First-principles data

Crystal	Space group	System	Theory	Remark	Result
C	Fd-3m	Fe on C's site, charge -1, spin 1/2, about C3v symmetry, nucleus: C with 4 C at 1.49 to 1.55 Å, 2.64 Å from the atom with the most spin, mean of 3 alike	hybrid DFT (HSE06)	-	isotropic ¹³C hyperfine coupling a 16.9 MHz; axial ¹³C hyperfine coupling b (A∥ = a + 2b) 1.88 MHz; net spin on the atom (in its Voronoi cell) 0.019 electrons; net s spin on the atom (in its PAW sphere) 0.002 electrons; net p spin on the atom (in its PAW sphere) 0.007 electrons
4H-silicon carbide	-	Mg on the Si site next to Mg on the Si site, 4H polytype, charge -1, spin 3/2, on the hexagonal site of Si and the quasi-cubic site of Si, about C1 symmetry, nucleus: C with 3 Si at 1.82 to 1.84 Å and 1 Mg at 2.10 Å, 3.21 Å from the atom with the most spin	r2SCAN on HSE06 geometries	in a test radical the isotropic part was over 25% off the all-electron value	isotropic ¹³C hyperfine coupling a 11.8 MHz; axial ¹³C hyperfine coupling b (A∥ = a + 2b) 5.74 MHz